Calculated properties

clean (100)-oriented TiN surface, full inhibitor layer of trimethylamine (bound by NMe3 → C3H8N* + ½ H2), 1.78 nm² supercell, coverage of 2.8 molecules/nm²; r²SCAN+rVV10 (remark: its electronic state is in doubt; this layer may not form); mean C-Ti bond length to the surface 2.23 angstrom; mean N-Ti bond length to the surface 2.36 angstrom; mean Bader charge of the largest adsorbed fragment of a molecule -0.55 e; change in the surface-normal dipole moment per cell compared with the uninhibited surface, positive if its positive end is on the vacuum side 0.14 e Å